Calculated properties

According to HSE, the (1 0 0) surface plane of SrCa2Ga2 in P4/mbm (12.3 Å film) (remark: doubtful: it includes the strain energy of another functional's geometry) has a surface energy σ of 0.68 J m-2.
At the PET-OMat-S (machine-learned potential) level, the (10-10) surface plane of β-NaN3 (6.3 Å film) shows a surface energy σ of 0.31 J m-2.
At the r²SCAN level, the (1 1 0) surface plane of Ti5Ru4Pd in P4/mmm (8.7 Å film) shows a surface energy σ of 2.35 J m-2.
At the PBEsol+D3 level, the (100) surface of In4PAs3 in Pmn21 (10.7 Å film) (remark: doubtful: it includes the strain energy of another functional's geometry) shows a surface energy σ of 0.74 J m-2.
At the GGA-PBEsol level, the (0 0 1) surface plane of Pt5PdCu6 in P2/m (13.0 Å film) shows a surface energy σ of 1.72 J m-2.
According to r²SCAN, the (0 1 0) surface plane of ScAu5 in C2/m (6.1 Å film) (remark: doubtful: it includes the strain energy of another functional's geometry) has a surface energy σ of 1.16 J m-2.
According to SevenNet-l3i5 (machine-learned potential), the (101) surface of La2SbO2 in I4/mmm (11.5 Å film) has a surface energy σ of 0.65 J m-2.
According to r²SCAN, the (0 1 0) surface plane of ordered In0.5Al0.5P0.5As0.5 in Cm (10.2 Å film) has a surface energy σ of 0.76 J m-2.
At the r²SCAN level, the (1 1 0) surface plane of ScNi2Zn in P4/mmm (11.0 Å film) shows a surface energy σ of 1.35 J m-2.
At the SevenNet-l3i5 (machine-learned potential) level, the (11-20) surface plane of CsClF6 in R-3 (11.8 Å film) shows a surface energy σ of 0.02 J m-2.
At the r²SCAN level, the (100) surface of RuCu5 in C2/m (7.7 Å film) shows a surface energy σ of 1.80 J m-2.
At the GGA-PBEsol level, the (1 0 1) surface plane of CoAuSn4 in P4/mmm (7.4 Å film) shows a surface energy σ of 0.59 J m-2.
According to r²SCAN, the (010) surface of SrTeO4 in P2/c (6.0 Å film) has a surface energy σ of 0.48 J m-2.
According to r²SCAN, the (1 1 0) surface plane of CrNiN2 in I-42d (4.5 Å film) (remark: doubtful: it includes the strain energy of another functional's geometry) has a surface energy σ of 1.81 J m-2.
According to GGA-PBEsol, the (0 0 1) surface plane of Ta5WMo6 in Immm (6.8 Å film) has a surface energy σ of 3.16 J m-2.
According to PBEsol+U, the (1 0 0) surface plane of NbVO5 in P4/nmm (6.8 Å film) (remark: doubtful: it includes the strain energy of another functional's geometry) has a surface energy σ of 0.61 J m-2.